{"compound": "HfZrCTe", "space_group": "P63mc", "method": "DFT (r2SCAN)", "unscreened free-electron (Drude) plasma energy [eV]": 3.38, "minimum unscreened plasma energy over polarizations [eV]": 2.98, "position of the lowest plasmon resonance [eV]": 19.03, "opaque-surface solar absorptance α_sol [%]": 50, "T_lum (film thickness 10 nm) [%]": 39, "hyperbolic window width [eV]": 0.00}
{"compound": "CsBa2ReO6", "space_group": "R-3", "method": "DFT (r2SCAN)", "Cs 5p orbital occupancy per atom": 5.9, "occupied Cs 5p band center relative to the valence band maximum [eV]": -7.20, "Ba 5p orbital occupancy per atom": 5.9, "occupied Ba 5p band center relative to the valence band maximum [eV]": -10.96, "Re 5d orbital occupancy per atom": 3.8, "occupied Re 5d band center relative to the valence band maximum [eV]": -4.50}
{"compound": "Tl2PuBr6", "space_group": "P-31m", "method": "r2SCAN+rVV10", "magnitude of the Pu spin magnetic moment with spin-orbit coupling [μB]": 3.84}
{"compound": "YMg14Ti", "space_group": "Pm", "method": "DFT (r2SCAN)", "Y 4d orbital occupancy per atom": 2.9, "Y 4d-band center vs. EF (occupied states) [eV]": -1.28, "Ti 3d orbital occupancy per atom": 3.2, "Ti 3d-band center vs. EF (occupied states) [eV]": -0.91}